DFT results

A (100) slab of CrMo₈ [#139] (t_film = 9.3 Å) was studied in DFT-PBEsol, where its work function equals 4.2 eV.

Within DFT-PBEsol, a (101̄0) slab of AlInAg₂Sc₄ [#166] (t_film = 7.0 Å) is found to have a work function of 3.7 eV.

Within hybrid DFT (HSE06), a (0001) slab of Mo₃BaTe₃ [#176] (t_film = 11.4 Å) is found to have a work function of 3.2 eV.

Within DFT (r2SCAN), a (110) slab of Al₂RhRu [#225] (t_film = 6.3 Å) is found to have a work function of 4.7 eV.

Within DFT (r2SCAN), the (11-20) surface of Sc4PtCu2Al [R-3m] (9.2 Å film) is found to have a work function of 3.6 eV.

Within DFT-PBEsol, a (112̄0) slab of Cu₂AgNi [#160] (t_film = 6.6 Å) is found to have a work function of 4.5 eV.

A (101) slab of Cu₆Sr₂As₅ [#139] (t_film = 12.4 Å) was studied in TASK (remark: doubtful: the cells may differ in a second way, such as a distortion that only some of them made, so their differences needn't come from the stated change), where its work function equals 3.9 eV.

Within vdW-DF-cx, the (101) surface of BaFe2Se4 [I4/m] (12.9 Å film) (remark: not the ground state; doubtful) is found to have a work function of 4.7 eV.